Simulation summary

At the CAM-B3LYP level, the neutral nickel vacancy (site 1 of 3) in Ba6Ni5O15 (space group R32) (26-atom cell) (remark: doubtful: the run may have ended in a false, metastable or unconverged electronic or spin state) shows a calculated largest gap near E_F of 1.855 eV, a calculated occupied-unoccupied gap of 1.561 eV and a max. atomic spin moment m_s of 0.323 Bohr magnetons.

According to HSE06, a substitutional chlorine impurity at the fluorine site (site 1 of 4) in MgAu2F8 (space group P21/c) (1 in 32) (remark: doubtful: it relaxed to a cell whose proportions differ from the given one's by over 8%) has a calculated largest gap near E_F of 3.730 eV and a calculated occupied-unoccupied gap of 3.730 eV.

At the HSE06 level, Mg3CdSn2O8 (space group Imm2) shows a calculated largest gap near E_F of 3.702 eV and a calculated occupied-unoccupied gap of 3.702 eV.

According to B1WC, bridgmanite (MgSiO3) (space group Pnma) has a calculated largest gap near E_F of 7.765 eV and a calculated occupied-unoccupied gap of 7.765 eV. In the lab, MgSiO3 (enstatite, Pbca) shows a band gap of 8.8 eV (300 K, normal-incidence specular reflectance).